formula; space group; system; theory; remark; result
trigonal CdZn2Te3(11-20) slab; P3m1; t_film = 4.3 Å; PBE+D3; doubtful: it includes the strain energy of another functional's geometry; surface energy γ 0.3 J m⁻²
trigonal Pb2SnS3; P-3m1; Bi-for-Pb substitution (BiPb), 1/8 substitution; PBE; -; "lattice parameter a 4.242 Å; cell parameter along the c axis 10.19 Å; ⟨dNN⟩ (dopant site, 6-fold coordination) 2.912 Å; volume change per atom 0.132 %"
Ga2SeS; -; neutral S-on-Se antisite in a sheet, 32-atom cell; HSE06; -; electron affinity 3.3 eV
rhombohedral K4ZnP2; R-3m; -; PBEsol+D3(BJ); -; computed E_gap 1.2 eV
SrMg2Bi2; P-3m1; (11-20) surface, 4.8 Å film; PBEsol; -; electron affinity 3.2 eV
orthorhombic W2MoSi6; Fmmm; neutral Si vacancy (VSi) (next to 3 Mo, 5 Si and 2 W), 27-atom simulation cell, with respect to the elemental phases; optB88-vdW; doubtful: it includes the strain energy of another functional's geometry; energy of formation 2.0 eV
rhombohedral In2SeS; R3m; nanosheet, 1 layer thick; LDA; -; computed E_gap 1.6 eV
trigonal Ba2SrSn3O9; P-3m1; -; PBE+D3(BJ); -; "harmonic mean of the directional hole effective masses 1.019 m0; mixing enthalpy with respect to Pm-3m BaSnO3 and Pm-3m SrSnO3 1.322 meV per atom"
rhombohedral CoAl3(11-20) slab; R-3m; t_film = 8.4 Å; r2SCAN; -; "DOS within ~0.2 eV of EF 0.425 states/eV per atom; spin polarization around the Fermi energy -21.48 %; highest spin moment of any atom 1.510 μ_B"
orthorhombic HZO; Pmmn; -; PBE; -; computed E_gap 4.2 eV
monoclinic Cu3Al2(001) slab; C2/m; t_film = 5.2 Å; PBEsol; -; DOS within ~0.2 eV of EF 0.337 states/eV per atom
orthorhombic Ni2AlBi; Pmn21; -; LDA; -; "lattice parameter a 3.940 Å; cell parameter along the b axis 5.988 Å; cell parameter along the c axis 5.078 Å; D_calc 9.795 g/cm³; average nearest-neighbor distance 2.465 Å; minimum nearest-neighbour distance 2.382 Å"
titanium nitride(001) slab; -; t_film = 6.3 Å; r2SCAN; -; surface energy γ 1.5 J m⁻²
orthorhombic Co4HfZrSi3Ge; Amm2; -; MACE-MPA-0 (machine-learned potential); -; cell volume per atom 14 Å^3/atom
monoclinic Pt2Se2TeS; Pm; -; PBE+D3(BJ); -; cell volume per atom 20 Å^3/atom
tetra-auricupride (AuCu); -; (110) face, t_film = 8.2 Å; EAM (force field); -; surface energy γ 1.4 J m⁻²
tetragonal Ba2ZrTiO6; P4mm; neutral O vacancy (VO) (next to 2 Zr), supercell of 40 atoms; HSE06; -; computed energy gap between occupied and unoccupied states 0.000 eV
trigonal MgI2O6; P3; nanosheet, 1 layer thick; HSEsol; doubtful; VBM depth below vacuum 9.9 eV
trigonal Cd2HgSe3; P3m1; -; PBEsol; -; cell volume per atom 28 Å^3/atom
tetragonal tungsten digermanide(001) slab; I4/mmm; t_film = 12.3 Å; PET-MAD-S 1.6 (machine-learned potential); -; surface energy γ 1.3 J m⁻²
monoclinic SnSSe; Cm; -; PBE+D3(BJ); -; electron effective mass 0.40 m0
α-cadmium sulphate(100) slab; -; t_film = 9.9 Å; HSE06@PBE; -; computed E_gap 4.6 eV
WNbO4; Cmmm; (010) surface, 7.0 Å film; PBE; -; surface energy γ 1.0 J m⁻²
NiO; -; (001) film, about 8 Å thick, with Cd for the outermost Ni; WC; -; E_vac − EF 4.0 eV